According to LAK ΔSCF on r²SCAN geometries, a Zn atom (neighbours O at 1.90, 1.92, 1.96 and 2.09 Å; nearest metal Ga at 2.99 Å) in amorphous indium gallium zinc oxide with an atomic ratio of In:Ga:Zn = 2:3:1 (pristine structure from quench run 1) (remark: not checked against measurements; a learned potential made the glass) has a core-level Zn 2p binding-energy shift (relative to its element's mean in the defect-free film) of 0.14 eV.

According to HSE06 ΔSCF on r²SCAN geometries, a Zn atom (neighbours O at 1.99, 1.99, 2.07, 2.16 and 2.43 Å; nearest metal Ga at 2.75 Å) in amorphous indium gallium zinc oxide with an atomic ratio of In:Ga:Zn = 2:2:1 (pristine structure from quench run 6) (remark: not checked against measurements; a learned potential made the glass) has a core-level Zn 2p binding-energy shift (relative to its element's mean in the defect-free film) of 0.16 eV.

At the HSE06 ΔSCF on r²SCAN geometries level, the Nb–Zn complex (NbSn–ZnSn) in rutile SnO₂ in P4₂/mnm (charge -1, atom: Zn with 6 O at 2.04 to 2.32 Å, part of the defect) (remark: such values missed their lab check, which had only other elements) shows a core-level Zn 2p binding-energy shift (relative to Zn on Sn's site at charge -2) of 0.96 eV.

At the LAK ΔSCF on r²SCAN geometries level, a Zn atom (neighbours O at 1.96, 1.96 and 1.98 Å; H at 1.65 Å; nearest metal Ga at 3.03 Å; 1.65 Å from the defect) at an O vacancy holding one H (charge -1; as H on metal; the missing O was bonded to 1 In, 1 Ga and 1 Zn; nearest metals Ga at 1.4 Å, In at 1.8 Å, Zn at 2.2 Å, In at 3.2 Å and Zn at 3.3 Å) in amorphous indium gallium zinc oxide with an atomic ratio of In:Ga:Zn = 4:2:3 (remark: not checked against measurements; a learned potential made the glass; it may ionize in a larger cell; metals trap two of the electrons, and in HSE06 such forms are almost never as stable as charge +1; without the cell's charged background, about 0.2 eV higher per unit of positive charge) shows a core-level Zn 2p binding-energy shift (relative to its element's mean in the defect-free film) of -0.23 eV.

At the HSE06 ΔSCF on r²SCAN geometries level, a Zn atom (neighbours O at 1.97, 2.02 and 2.07 Å; H at 1.61 Å; nearest metal Zn at 2.90 Å; 1.61 Å from the defect) at interstitial H (charge -1; as H on metal; nearest metals Zn at 1.6 Å, Zn at 1.9 Å, In at 2.9 Å, Zn at 3.0 Å and Zn at 3.0 Å) in In-Zn-O in the amorphous phase (In:Zn at. ratio 1:3) (remark: not checked against measurements; a learned potential made the glass; usually not the lowest form at this charge; without the cell's charged background, about 0.2 eV higher per unit of positive charge) shows a core-level Zn 2p binding-energy shift (relative to its element's mean in the defect-free film) of 0.28 eV.

At the HSE06 ΔSCF on r²SCAN geometries level, a Zn atom (neighbours O at 1.92, 1.97 and 2.00 Å; H at 1.67 Å; nearest metal Zn at 2.97 Å; 1.67 Å from the defect) at an O vacancy holding one H (charge +1; as H on metal; the missing O was bonded to 4 Zn; nearest metals Zn at 1.7 Å, Zn at 2.1 Å, Zn at 2.8 Å, Zn at 3.2 Å and Zn at 3.6 Å) in Ga-Zn-O in the amorphous phase (Ga:Zn at. ratio 1:5) (remark: not checked against measurements; a learned potential made the glass; includes a lasting rearrangement of the glass; without the cell's charged background, about 0.2 eV higher per unit of positive charge) shows a core-level Zn 2p binding-energy shift (relative to its element's mean in the defect-free film) of 0.00 eV.

At the r²SCAN ΔSCF level, a Zn atom (neighbours O at 1.91, 2.01, 2.07 and 2.34 Å; nearest metal Ga at 2.98 Å; 2.04 Å from the defect) at an O vacancy (charge +2; the missing O was bonded to 1 In, 1 Ga and 1 Zn; nearest metals Zn at 2.0 Å, Ga at 2.3 Å, In at 2.5 Å, Ga at 3.1 Å and Ga at 3.3 Å) in amorphous InGaZnO4 (remark: not checked against measurements; a learned potential made the glass; without the cell's charged background, about 0.2 eV higher per unit of positive charge) shows a core-level Zn 2p binding-energy shift (relative to its element's mean in the defect-free film) of 0.73 eV.

At the HSE06 ΔSCF on r²SCAN geometries level, a Zn atom (with a share of the trapped electrons; neighbours O at 1.91, 1.98 and 2.00 Å; nearest metal Zn at 2.46 Å; 4.1 Å from the defect) at interstitial H (charge -1; as a hydroxyl; nearest metals Zn at 2.4 Å, Zn at 2.5 Å, Zn at 2.5 Å, Zn at 2.5 Å and Zn at 2.6 Å) in In-Zn-O in the amorphous phase (In:Zn at. ratio 1:5) (remark: not checked against measurements; a learned potential made the glass; it may ionize in a larger cell; metals trap two of the electrons, and in HSE06 such forms are almost never as stable as charge +1; without the cell's charged background, about 0.2 eV higher per unit of positive charge) shows a core-level Zn 2p binding-energy shift (relative to its element's mean in the defect-free film) of -0.22 eV.

According to HSE06 ΔSCF, a Zn atom (bonded to 4 O at 1.88 to 2.13 Å; 0.3 Å into the amorphous InGaZn4O7 from the interface) in a stack of amorphous Al₂O₃ film on amorphous InGaZn₄O₇ (remark: atoms' shifts narrowly missed their lab check; one small model of the interface) has a core-level Zn 2p binding-energy shift (relative to the mean line inside the amorphous InGaZn4O7) of 0.11 eV.

At the r²SCAN ΔSCF level, a Zn atom (neighbours O at 1.87, 2.01, 2.03 and 2.12 Å; nearest metal Zn at 2.83 Å; 2.14 Å from the defect) at an O vacancy (charge +2; the missing O was bonded to 2 In and 1 Zn; nearest metals Zn at 2.1 Å, In at 2.4 Å, In at 2.4 Å, Zn at 3.0 Å and In at 3.3 Å) in amorphous indium gallium zinc oxide with an atomic ratio of In:Ga:Zn = 5:1:6 (remark: not checked against measurements; a learned potential made the glass; includes a lasting rearrangement of the glass; without the cell's charged background, about 0.2 eV higher per unit of positive charge) shows a core-level Zn 2p binding-energy shift (relative to its element's mean in the defect-free film) of 0.27 eV.

According to LAK ΔSCF on r²SCAN geometries, a Zn atom (neighbours O at 1.93, 1.99, 2.00 and 2.01 Å; nearest metal Ga at 3.03 Å) in amorphous indium gallium zinc oxide with an atomic ratio of In:Ga:Zn = 1:2:1 (pristine structure from quench run 1) (remark: not checked against measurements; a learned potential made the glass) has a core-level Zn 2p binding-energy shift (relative to its element's mean in the defect-free film) of 0.06 eV.

According to HSE06 ΔSCF on r²SCAN geometries, the Zn–Zn complex (ZnSi–ZnSi) in diamond cubic Si in Fd3̄m (charge -2, atom: Zn with 3 Si at 2.33 Å and 1 Zn at 2.88 Å, part of the defect) (remark: such values missed their lab check, which had only other elements; one k-point can split like atoms by about 0.3 eV) has a core-level Zn 2p binding-energy shift (relative to Zn on Si's site at charge -2) of 0.74 eV.

At the r²SCAN ΔSCF level, a Zn atom (neighbours O at 1.93, 2.00, 2.00, 2.10 and 2.28 Å; nearest metal In at 3.02 Å) in amorphous In-Ga-Zn oxide (In:Ga:Zn = 2:1:1) (defect-free, quenched sample 3) (remark: not checked against measurements; a learned potential made the glass) shows a core-level Zn 2p binding-energy shift (relative to its element's mean in the defect-free film) of -0.23 eV.

According to r²SCAN ΔSCF, a Zn atom (neighbours O at 1.90, 1.92, 2.02 and 2.15 Å; nearest metal Zn at 2.92 Å; 2.46 Å from the defect) at interstitial H (charge +1; as a hydroxyl; nearest metals Zn at 2.3 Å, Zn at 2.5 Å, Ga at 2.5 Å, In at 2.9 Å and Ga at 3.0 Å) in amorphous indium gallium zinc oxide with an atomic ratio of In:Ga:Zn = 1:1:2 (remark: not checked against measurements; a learned potential made the glass; without the cell's charged background, about 0.2 eV higher per unit of positive charge) has a core-level Zn 2p binding-energy shift (relative to its element's mean in the defect-free film) of 0.34 eV.

According to r²SCAN ΔSCF, a Zn atom (neighbours O at 1.95, 1.96 and 2.15 Å; H at 1.64 Å; nearest metal Ga at 2.81 Å; 1.64 Å from the defect) at an O vacancy holding one H (charge -1; as H on metal; the missing O was bonded to 2 Ga and 2 Zn; nearest metals Ga at 1.5 Å, Ga at 1.6 Å, Zn at 1.9 Å, Zn at 2.4 Å and Zn at 2.9 Å) in amorphous Ga-Zn oxide (Ga:Zn = 1:1) (remark: not checked against measurements; a learned potential made the glass; metals trap two of the electrons, and in HSE06 such forms are almost never as stable as charge +1; without the cell's charged background, about 0.2 eV higher per unit of positive charge) has a core-level Zn 2p binding-energy shift (relative to its element's mean in the defect-free film) of -0.26 eV.

According to PBEsol ΔSCF on HSE06 geometries, a Zn atom (bonded to 4 O at 1.90 to 2.29 Å; 2.2 Å from the defect's centre; 3.3 Å into the amorphous In3GaZn2O8 from the interface) at an O vacancy (charge +2; 2.8 Å into the amorphous In3GaZn2O8 from the interface) in a stack of amorphous Al₂O₃ film on amorphous In₃GaZn₂O₈ (remark: atoms' shifts narrowly missed their lab check; one small model of the interface; includes a wider rearrangement of the stack; atoms move off their sites) has a core-level Zn 2p binding-energy shift (relative to the mean line inside the amorphous In3GaZn2O8 without the defect) of 0.92 eV, an initial-state part of the Zn 2p shift (relative to the mean line inside the amorphous In3GaZn2O8 without the defect) of 0.91 eV and a final-state (screening) part of the Zn 2p shift (relative to the mean line inside the amorphous In3GaZn2O8 without the defect) of 0.01 eV.

At the HSE06 ΔSCF on r²SCAN geometries level, a Zn atom (neighbours O at 1.83, 1.84 and 2.04 Å; nearest metal In at 2.90 Å; 2.4 Å from the defect) at an O vacancy (charge +2; the missing O was bonded to 1 Ga and 2 Zn; nearest metals Zn at 2.4 Å, Zn at 2.5 Å, Ga at 2.7 Å, In at 2.9 Å and Ga at 3.4 Å) in amorphous indium gallium zinc oxide with an atomic ratio of In:Ga:Zn = 5:1:3 (remark: not checked against measurements; a learned potential made the glass; without the cell's charged background, about 0.2 eV higher per unit of positive charge) shows a core-level Zn 2p binding-energy shift (relative to its element's mean in the defect-free film) of 0.92 eV.

According to LAK ΔSCF on r²SCAN geometries, a Zn atom (neighbours O at 1.93, 2.00 and 2.01 Å; H at 1.65 Å; nearest metal Zn at 2.66 Å; 1.65 Å from the defect) at an O vacancy holding one H (charge -1; as H on metal; the missing O was bonded to 2 Ga and 1 Zn; nearest metals Ga at 1.6 Å, Ga at 1.7 Å, Zn at 2.1 Å, Zn at 2.6 Å and Zn at 3.5 Å) in amorphous Ga-Zn oxide (Ga:Zn = 1:2) (remark: not checked against measurements; a learned potential made the glass; metals trap two of the electrons, and in HSE06 such forms are almost never as stable as charge +1; without the cell's charged background, about 0.2 eV higher per unit of positive charge) has a core-level Zn 2p binding-energy shift (relative to its element's mean in the defect-free film) of -0.31 eV.

According to PBEsol ΔSCF on r²SCAN geometries, Na on Zn's site next to a vacancy of O in wurtzite ZnO in P63mc (charge -1, atom: Zn with 3 O at 2.01 to 2.03 Å and 2 Zn at 2.72 to 2.73 Å, 1.7 Å from the defect) (remark: such values missed their lab check, which had only other elements) has a core-level Zn 2p binding-energy shift (relative to the perfect crystal) of -0.04 eV.

At the r²SCAN ΔSCF level, a Zn atom (neighbours O at 1.98, 1.99 and 2.01 Å; H at 1.61 Å; nearest metal In at 2.77 Å; 1.61 Å from the defect) at interstitial H (charge -1; as H on metal; nearest metals Zn at 1.6 Å, In at 1.8 Å, In at 3.0 Å, Ga at 3.2 Å and In at 3.2 Å) in amorphous indium gallium zinc oxide with an atomic ratio of In:Ga:Zn = 4:1:1 (remark: not checked against measurements; a learned potential made the glass; usually not the lowest form at this charge; without the cell's charged background, about 0.2 eV higher per unit of positive charge) shows a core-level Zn 2p binding-energy shift (relative to its element's mean in the defect-free film) of -0.10 eV.

According to PBEsol ΔSCF on HSE06 geometries, a Zn atom (bonded to 4 O at 1.87 to 2.27 Å; 0.8 Å into the amorphous InGaZnO4 from the interface) in a stack of a-SiO₂/a-InGaZnO₄ stack (model 2) (remark: atoms' shifts narrowly missed their lab check; one small model of the interface) has a core-level Zn 2p binding-energy shift (relative to the mean line inside the amorphous InGaZnO4) of 0.41 eV, an initial-state part of the Zn 2p shift (relative to the mean line inside the amorphous InGaZnO4) of 0.30 eV and a final-state (screening) part of the Zn 2p shift (relative to the mean line inside the amorphous InGaZnO4) of 0.11 eV.

At the LAK ΔSCF on r²SCAN geometries level, a Zn atom (neighbours O at 1.86, 1.94, 1.98 and 2.23 Å; nearest metal Zn at 2.79 Å; 2.59 Å from the defect) at interstitial H (charge +1; as a hydroxyl; nearest metals Zn at 2.4 Å, Zn at 2.6 Å, Zn at 2.6 Å, In at 2.7 Å and Zn at 2.8 Å) in In-Zn-O in the amorphous phase (In:Zn at. ratio 1:2) (remark: not checked against measurements; a learned potential made the glass; without the cell's charged background, about 0.2 eV higher per unit of positive charge) shows a core-level Zn 2p binding-energy shift (relative to its element's mean in the defect-free film) of 0.53 eV.